{"compound": "vacuum-separated ZrO2 (101) slab containing 6 cation planes and constructed from the tetragonal structure (space group P42/nmc)", "system": "indexed on a 3.6 × 3.6 × 5.2 Å cell, with 2 H2O taken up on each face, doped with 1 Si for Zr per 45 Å² cell, dopants in the outermost cation layer", "method": "PBEsol on r2SCAN+rVV10 geometries", "remark": "the same calculation in r2SCAN+rVV10 missed its lab check", "energy change on moving Si from the middle of the film to this site (negative if favorable) [eV per Si]": -0.753}
{"compound": "wurtzite GaN", "space_group": "P63mc", "system": "Be on Ga's site next to interstitial Li, in its lowest form at each charge", "method": "DFT (r2SCAN)", "remark": "not checked against measurements", "relaxation volume of the defect with charge 0 [Å3]": -2.9, "rate of change of formation energy with (001) in-plane biaxial tensile strain at charge 0 [meV/%]": 57, "lowest slope of formation energy vs. tensile strain among defect orientations, uniaxial stress along [100], charge 0 [meV/%]": 18, "strain sensitivity of the defect formation energy under [100] uniaxial tensile stress, signed maximum over orientations (q = 0) [meV/%]": 20}
{"compound": "ScBr3* + H* → ScBr2* + HBr* on Al/Sc-terminated Al3Sc(111) with 10.3 H·nm⁻² preadsorbed", "system": "surface cell area 1.16 nm²", "method": "harmonic transition-state theory on optB88-vdW//rev-vdW-DF2", "remark": "the same calculation in rev-vdW-DF2 missed its lab check on clean surfaces' barriers; the layer rearranges into a higher form than its reference, and a lower one may exist; the path's real top is probably higher; only an estimate, as no saddle converged; may be too fast, as any rise to the separated fragments isn't counted", "log10(kf/s⁻¹) at 200 °C, per site at unit coverages": -12.9, "log10(kf/s⁻¹) at 300 °C, per site at unit coverages": -8.3, "log10(kf/s⁻¹) at 400 °C, per site at unit coverages": -5.0}
{"compound": "low-cristobalite SiO2(101) carrying 4.9 single silanol (≡Si–OH) sites per nm²", "system": "etch step (*O)SiF3 + HF(g) + H2O(g) → *OH + H2O(g) + SiF4(g) (HF breaking the last Si-O back bond, with H2O as the proton's relay), 1.63 nm² surface cell", "method": "r2SCAN+rVV10", "remark": "the saddle covers only a later part of the step; the saddle covers only part of the step; so low a frequency is only rough", "lower limit on the imaginary-mode frequency νi at the saddle point [cm-1]": 57}
{"compound": "aqueous Si(SiH3)3–Br + H2O reaction (Si–Br cleavage, cluster model of Si following a halogen etch)", "system": "2 additional explicit water molecules, pure water, associative mechanism", "method": "ωB97M-V/C-PCM//B3LYP-D4", "remark": "this method missed its lab check; the change with temperature is unreliable; rough, as its top isn't a saddle", "log10 of the per-bond transition state theory rate in s⁻¹ at 80 °C in pure H2O": 7.2, "log10 of the per-bond transition state theory rate in s⁻¹ at 160 °C in pure H2O": 6.9}
{"compound": "a free-standing (101) film of 8 cation layers cut from polar orthorhombic (Pca21) Hf0.5Zr0.5O2", "system": "polar axis c, Hf and Zr in alternate planes, with 1 × (3 O replaced by 2 N) on each face per 37 Å² cell, faces named by its polarization as cut", "method": "r2SCAN on r2SCAN+rVV10 geometries", "remark": "not checked against measurements", "E(parent bulk) − E(monoclinic P21/c bulk) [meV per cation]": 54.6}
{"compound": "(2×1)-reconstructed Ge(100) surface with one Ge–OH and one Ge–H per dimer, all Ge–OH on the same side of the row", "system": "C atom (in C2H4; bonded to 2 H and C, and to Ge of the surface; one of 2 alike) of reacted C2H4 (inserted into a surface Ge-Ge bond), surface concentration Γ = 0.78 nm⁻²", "method": "r2SCAN on r2SCAN+rVV10 geometries", "remark": "other products may be lower", "ground-state q_Bader(C) [e]": -0.26, "Bader charge on C in the core-hole state, including the charge of the hole [e]": -1.18, "ΔN_Bader of the adsorbate (core-hole state minus ground state, overestimates charge transfer)": 0.59, "initial-state C 1s CLS range over like atoms (max − min) [eV]": 0.06}
{"compound": "amorphous Ga2O3", "system": "O atom (neighbours Ga at 1.78 Å (which has 4 O), Ga at 1.83 Å (5 O)), defect-free, quenched sample 7, 1 eV broadening, energy scale calibrated to ZnO's measured peak", "method": "r2SCAN with a full core hole", "remark": "such values missed their lab check; a learned potential made the glass", "leading-edge position of the O K-edge XAS at σ_abs = 0.25 Mb [eV]": 532.07, "absorption-weighted mean photon energy ⟨E⟩ at the O K edge from 528 to 548 eV [eV]": 538.25, "energy position of peak 1 of 3 in the O K-edge X-ray absorption near-edge structure [eV]": 534.6, "hν at the 2nd of 3 O K-edge absorption maxima [eV]": 536.6, "O K-edge XANES peak position (peak 3 of 3) [eV]": 540.7}
{"compound": "CoSi2", "system": "open step along [11-2] on the (111) surface, fluorite structure, unreconstructed, terrace ending in a whole Si-Co-Si layer, one layer high, from the vicinal (597) surface with terraces 13.2 Å wide, lowest-energy edge termination in PBEsol at midway chemical potentials, whose least coordinated atom is Si with 5 neighbours, with 1 more Si atom per period than the crystal and its terraces would have, mean over the Co atoms with 7 neighbours within 2.76 Å", "method": "DFT (PBEsol)", "displacement Δz from the ideal bulk site along the outward normal of the vicinal surface [Å]": 0.03, "mean bond strain with respect to the bulk crystal [%]": -0.5, "occupied d-band center relative to the Fermi level [eV]": -2.16}
{"compound": "aluminum nitride (AlN)", "system": "substitutional Ga on the Al site neighboring an Al vacancy (GaAl–VAl), charge -1, spin 1, about C1 symmetry, nucleus: Al with 4 N at 1.86 to 1.89 Å, 1.89 Å from the atom with the most spin", "method": "r2SCAN on HSE06 geometries", "remark": "the isotropic part lacks core polarization", "isotropic ²⁷Al HFCC [MHz]": -12.8, "²⁷Al dipolar hyperfine coupling b (A∥ = a_iso + 2b) [MHz]": 0.55}
{"compound": "m-zirconia", "system": "substitutional Os on the Zr site (OsZr), charge 0, spin 1, about C1 symmetry, nucleus: Zr with 7 O at 2.04 to 2.31 Å, 3.41 Å from the atom with the most spin", "method": "DD-PBE0 on HSE06 geometries", "remark": "hardly checked against measurements for such a metal; the isotropic part lacks core polarization", "anisotropic component (A∥ − A_iso)/2 of the ⁹¹Zr hyperfine tensor [MHz]": -0.58}
{"compound": "substitutionally Se-doped InAlP2 (P-4m2, 3.12% of P sites, 6.8×10²⁰ cm⁻³)", "system": "ordered alloy, periodically repeated neutral dopants, lattice constants fixed at the undoped r2SCAN values, no SOC", "method": "TASK on r2SCAN geometries", "remark": "not checked against measurements", "band velocity at EF normalised to the undoped value after correction for band folding by the dopant array": 1.03, "spectral weight retained by the unfolded band at EF [%]": 91, "Se character of the band at the Fermi surface [%]": 2.6, "band weight on replaced host atom (undoped, at FS) [%]": 1.3}